DFT results

crystal, symmetry, method, theoretical band gap (including any spin-orbit correction) minus the self-trapped hole level depth [eV]
NaSc₈(NH)(NH₂)₃F₂₀, Pm, "derived from HSE06, and from the study of self-trapping (r2SCAN, with the carrier's self-interaction removed), with any spin-orbit correction", 1.54
Zn(OH)F, Pnma, "derived from HSE06, and from the study of self-trapping (r2SCAN, with the carrier's self-interaction removed), with any spin-orbit correction", 3.09
(H₃O)₃(N₂O₅)(NO₃)₃, P1, "derived from HSE06, and from the study of self-trapping (r2SCAN+rVV10, with the carrier's self-interaction removed), with any spin-orbit correction", 1.69
Cs₃(SH)₂(SeH), P-1, "derived from HSE06, and from the study of self-trapping (r2SCAN, with the carrier's self-interaction removed), with any spin-orbit correction", 1.40
K₁₁CuSi₁₂O₁₂N₁₂, P1, "derived from HSE06, and from the study of self-trapping (r2SCAN+rVV10, with the carrier's self-interaction removed), with any spin-orbit correction", 2.36
KY(C₂O₄)₂·4H₂O, I4₁/a, "derived from HSE06, and from the study of self-trapping (r2SCAN+rVV10, with the carrier's self-interaction removed), with any spin-orbit correction", 1.45
(H3O)NO3, R3, "derived from HSE06, and from the study of self-trapping (r2SCAN+rVV10, with the carrier's self-interaction removed), with any spin-orbit correction", 2.03
Rb₁₇CuC₁₈O₁₈N₁₈, C2, "derived from HSE06, and from the study of self-trapping (r2SCAN, with the carrier's self-interaction removed), with any spin-orbit correction", 1.48
Ag2CuPO4, P1, "derived from HSE06, and from the study of self-trapping (r2SCAN, with the carrier's self-interaction removed), with any spin-orbit correction", 0.42
NaLiCuPO₄, P3₂, "derived from HSE06, and from the study of self-trapping (r2SCAN, with the carrier's self-interaction removed), with any spin-orbit correction", 1.39
Zn₈(NH₂)₃(OH)₂F₁₁, P1, "derived from HSE06, and from the study of self-trapping (r2SCAN, with the carrier's self-interaction removed), with any spin-orbit correction", 2.57
magnesium beryllium sulfide MgBe₂S₃, Cc, "derived from HSE06, and from the study of self-trapping (r2SCAN, with the carrier's self-interaction removed), with any spin-orbit correction", 3.11